{"compound": "amorphous Al2O3 with a surface fluorine density of 7.2 nm⁻²", "system": "F atom (bonded to Xe) of intact adsorbed XeF2, coverage 0.90 × 10¹⁴ cm⁻²", "method": "r²SCAN ΔSCF on r²SCAN+rVV10 geometries", "remark": "not checked against measurements; one small patch, and a learned potential made the glass; the surface is metastable, as it has a lower form; at best metastable, as a reacted form is lower", "F 1s initial-state shift vs. Xe-bound F in XeF2(g) [eV]": 2.36}
{"compound": "monoclinic HfO2", "space_group": "P21/c", "system": "F on O's site, charge -1, on the O site with 3 Hf at 2.04 to 2.14 Å, atom: F with 3 Hf at 2.16 to 2.26 Å and 6 O at 2.48 to 2.78 Å, part of the defect", "method": "r²SCAN ΔSCF", "remark": "such values missed their lab check, which had only other elements", "F 1s BE shift due to initial-state effects, relative to the F-on-O defect at q = +1 [eV]": -0.60}